Computed values

| compound | case | functional | remark | result |
|---|---|---|---|---|
| aqueous-phase reaction between NH₂OH and SiH(OH)₂(SiH₃) forming Si(OH)₂(ONH₂)(SiH₃) and H₂ | undissociated molecules at 1 mol/L in pure water, no explicit solvent | DLPNO-CCSD(T)/CBS//B3LYP-D4 plus ωB97M-V/SMD solvation | checked against only a few measurements | reaction free energy at 25 °C -79.4 kJ mol⁻¹ |
| bare (001) surface of monoclinic HfO₂ | C atom (bonded to 3 H and Si; one of 2 alike) of intact adsorbed SiMe2(NMe2)2, coverage 0.95 per nm² | PBEsol ΔSCF on r2SCAN+rVV10 geometries | not checked against measurements; the surface is metastable, as it has a lower form; a bond of the surface opens | C 1s core-level binding energy minus that of C bonded to 3 H and one Si in SiMe2(NMe2)2(g) 0.39 eV |
| Ge-I | Hᵢ–In(Ge) complex, at the measured lattice, charge 0, atom: Ge with 1 H at 1.57 Å and 3 Ge at 2.43 Å, 1.6 Å from the defect | r²SCAN | - | Ge Bader charge q (ground state) 0.22 e; Bader charge difference Δq of Ge (defective minus pristine crystal) 0.22 e |
| acid hydrolysis of the In–As bond in the InAs cluster model In(OH)₂(H₂O)-AsH₂ by aqueous H₃O⁺ | 3 further explicit waters, etchant at 1 mol/L, hydrolysis | ωB97M-V/SMD//B3LYP-D4 | this method missed its lab check; the metal has fewer neighbors than in many solids, so may react far more easily than its film; the metal may hold too few waters; ωB97M-V's barriers on metals are below measured ones | log10 of the Eyring rate constant per bond (s⁻¹) at 25 °C and 1 M etchant -4.8 |
| zincblende InP | C(In) defect | HSE06 | unreliable, as a larger cell changes the relaxation energy greatly; this method missed its lab check on levels | Franck-Condon shift dFC for capture of a hole by a center of charge 0 0.43 eV |
| (101̄0) slab in vacuum with 6 cation layers cleaved from bulk wurtzite GaN (space group P6_3mc) | 2×1 cell, bare, doped with 1 In for Ga per 33 Å² cell, dopants in the second cation layer | one-shot HSE06 on r2SCAN+rVV10 orbitals and geometries | not checked against measurements | solution energy (taking up wurtzite InN and giving off wurtzite GaN) 0.281 eV per In |
| CoCp(CO)2 adsorbed on bare GaAs(110) | coverage 0.74 per nm², intact | r2SCAN+rVV10 | - | Q_Bader(adsorbate), net 0.16 e; adsorption-induced vacuum level shift -1.05 eV |
| amorphous oxide of Ga and Zn in the atomic ratio 1:1 | Ga atom (bonded to 5 O; 3.04 Å from the defect) at an O vacancy holding two H (charge +2; as one H on metal and a hydroxyl; the missing O was bonded to 1 Ga and 2 Zn; nearest metals Ga at 1.7 Å, Zn at 2.1 Å, Zn at 2.1 Å, Zn at 2.9 Å and Zn at 3.8 Å) | r²SCAN | such values missed their lab check; a learned potential made the glass | gallium-71 quadrupolar coupling C_Q 7.3 MHz; asymmetry parameter of the nuclear quadrupole interaction 0.68 |